[DFT-r2SCAN] NbRh (space group Pmma): a = 13.68 angstrom, b-axis lattice constant = 2.840 angstrom, cell parameter along the c axis = 4.833 angstrom
[DFT-r2SCAN] ScZr₃Rh₁₂ (space group P4/mmm), W-for-Zr substitution (site 2 of 2), sublattice concentration 1/6: a = 3.907 angstrom, cell parameter along the c axis = 15.65 angstrom, mean distance between the dopant and its 12 nearest neighbours = 2.715 angstrom, volumetric strain based on volume per atom = -0.976 %
[DFT-r2SCAN] famatinite-type Cu₃AsSe₄, Nb-for-Cu substitution (site 2 of 2), sublattice concentration 1/15: a = 5.593 angstrom, cell parameter along the c axis = 11.29 angstrom, mean distance between the dopant and its 4 nearest neighbours = 2.418 angstrom, volumetric strain based on volume per atom = 3.060 %
[DFT-r2SCAN] zinc-blende SiGe, Be-for-Si substitution, sublattice concentration 1/16: a = 5.521 angstrom, mean distance between the dopant and its 4 nearest neighbours = 2.242 angstrom, volumetric strain based on volume per atom = -1.188 %
[rVV10] PbO (space group P4/nmm), Ta substituting for Pb, 25% Ta: a = 4.027 angstrom, cell parameter along the c axis = 4.849 angstrom, mean distance between the dopant and its 4 nearest neighbours = 1.973 angstrom, volumetric strain based on volume per atom = -5.395 %
[DFT-r2SCAN] orthorhombic yttrium orthoaluminate: a = 5.326 angstrom, b-axis lattice constant = 7.378 angstrom, cell parameter along the c axis = 5.180 angstrom; vs observed: a = 3.68 Å (perovskite, cubic or pseudocubic cell, on the paper's own axes)
[DFT-r2SCAN] Ta₂VO₆ (space group P4₂/mnm), Au-for-Ta substitution, sublattice concentration 1/8 (remark: not the ground state): a = 4.733 angstrom, cell parameter along the c axis = 9.267 angstrom, mean distance between the dopant and its 6 nearest neighbours = 2.327 angstrom, volumetric strain based on volume per atom = 0.047 %
[DFT-r2SCAN] chalcopyrite magnesium germanium phosphide, Ag-for-Mg substitution, 6.25% Ag-doped: a = 5.775 angstrom, cell parameter along the c axis = 10.55 angstrom, mean distance between the dopant and its 4 nearest neighbours = 2.496 angstrom, volumetric strain based on volume per atom = -0.294 %
[DFT-PBEsol] Co₅Pt₆Cu, (010) surface slab, approximately 11 Å in thickness, {110}-oriented with respect to the parent tetragonal axes: a = 3.773 angstrom, b-axis lattice constant = 7.285 angstrom, average distance from each atom to its closest neighbor = 2.554 angstrom, height difference Δz between the highest and lowest atoms = 9.455 angstrom
[DFT-r2SCAN] Ti4Cu2O (space group Fd-3m), P substituting for O, 1 in 4: a = 11.56 angstrom, mean distance between the dopant and its 6 nearest neighbours = 2.321 angstrom, volumetric strain based on volume per atom = 4.684 %
[DFT-r2SCAN] Al₃B₂As₅ (space group I-4m2), Ga-for-B substitution, sublattice concentration 1/10: a = 3.757 angstrom, cell parameter along the c axis = 27.38 angstrom, mean distance between the dopant and its 4 nearest neighbours = 2.454 angstrom, volumetric strain based on volume per atom = 1.861 %
[DFT-PBEsol] yttrium hexaboride (space group Pm-3m): a = 4.075 angstrom; vs observed: a = 4.08 Å (CaB6 type)
[DFT-r2SCAN] Mg2LaPt (space group Cmcm), In substituting for Mg, 1 in 12: a = 4.334 angstrom, b-axis lattice constant = 10.43 angstrom, cell parameter along the c axis = 8.305 angstrom, mean distance between the dopant and its 12 nearest neighbours = 3.220 angstrom, volumetric strain based on volume per atom = 0.026 %
[r2SCAN+D3(BJ)] BiSbSe₃ (space group Pmn2₁): a = 4.052 angstrom, b-axis lattice constant = 12.06 angstrom, cell parameter along the c axis = 11.53 angstrom
[DFT-r2SCAN] Hf₃TaRu₂ (space group P4/mmm), Na-for-Hf substitution (13-fold site), sublattice concentration 1/12: a = 3.215 angstrom, cell parameter along the c axis = 10.37 angstrom, mean distance between the dopant and its 13 nearest neighbours = 3.024 angstrom, volumetric strain based on volume per atom = -0.017 %
[DFT-r2SCAN] PtPdSn₄ (space group P4/mmm), Au-for-Pt substitution, sublattice concentration 1/4: a = 4.606 angstrom, cell parameter along the c axis = 6.515 angstrom, mean distance between the dopant and its 8 nearest neighbours = 2.873 angstrom, volumetric strain based on volume per atom = 1.400 %
[DFT-r2SCAN] Ti₂AlC (space group R3m): a = 3.050 angstrom, cell parameter along the c axis = 20.66 angstrom, ρ = 4.033 g/cm³, average distance from each atom to its closest neighbor = 2.297 angstrom, shortest interatomic contact = 2.092 angstrom; vs observed: Ti2AlC (211 MAX phase, P63/mmc): density 4.1 g/cm³
[DFT-r2SCAN] Ba₂Au₅Ge₃ (space group P-4m2): a = 4.741 angstrom, cell parameter along the c axis = 10.52 angstrom
[DFT-r2SCAN] Pb₄S₃Se (space group Cmmm), Bi-for-Pb substitution (next to 5 S and 1 Se), sublattice concentration 1/16: a = 8.569 angstrom, b-axis lattice constant = 12.05 angstrom, cell parameter along the c axis = 4.231 angstrom, mean distance between the dopant and its 6 nearest neighbours = 2.912 angstrom, volumetric strain based on volume per atom = -0.150 %
[DFT-r2SCAN] MoRh₂Cu (space group I4/mmm): a = 3.871 angstrom, cell parameter along the c axis = 7.291 angstrom
[DFT-r2SCAN] Ta₃Nb₂C₂N₃ (space group P3m1), Ru-for-Ta substitution (site 1 of 3), sublattice concentration 1/12: a = 2.974 angstrom, cell parameter along the c axis = 14.34 angstrom, mean distance between the dopant and its 6 nearest neighbours = 2.241 angstrom, volumetric strain based on volume per atom = -0.700 %
[DFT-r2SCAN] ZrInSb₂ (space group Amm2), Ti-for-Zr substitution, sublattice concentration 1/6: a = 4.314 angstrom, b-axis lattice constant = 4.019 angstrom, cell parameter along the c axis = 11.47 angstrom, mean distance between the dopant and its 9 nearest neighbours = 3.054 angstrom, volumetric strain based on volume per atom = -1.000 %
[DFT-PBEsol] PuOsB₄ (space group Cmmm) (remark: not the ground state): a = 7.327 angstrom, b-axis lattice constant = 9.386 angstrom, cell parameter along the c axis = 3.490 angstrom
[DFT-r2SCAN] La₃Ni₂N₃Sb₂ (space group I4/mmm): a = 3.940 angstrom, cell parameter along the c axis = 23.61 angstrom, ρ = 7.427 g/cm³, average distance from each atom to its closest neighbor = 2.325 angstrom, mean nearest-neighbor distance d_NN(Sb) = 2.096 angstrom